formula & case & functional & remark & adsorption energy (negative if bound) [eV] \\
\hline
adsorbed GaCl on alpha-cristobalite SiO2(101), 4.9 single SiOH/nm² & adsorbed as the whole molecule, 0.61 per square nanometre & HSE06-D3//r2SCAN+rVV10 & the same calculation in r2SCAN+rVV10 missed its lab check & -0.76 \\